Computed values

| compound | system | functional | remark | energy relative to 0.5 perovskite SrTiO3 + 0.5 perovskite CaTiO3 [meV per formula unit] |
|---|---|---|---|---|
| perovskite SrTiO3/CaTiO3 (111) superlattice | 2:2 cation layers per repeat, no external stress | HSE06 on r2SCAN+rVV10 geometries | not checked against measurements | 69.8 |